First-principles data

When MoOCl4 adsorbed on Si-CH₃-terminated amorphous SiO₂ (4.1 groups per nm²) (1.45 nm² of surface per supercell) is calculated with rev-vdW-DF2//r²SCAN+rVV10 (remark: not checked against measurements; one patch of a glass that a learned potential made; the slab may have a lower form), the adsorption energy of the intact molecule, negative when bound is -0.51 eV.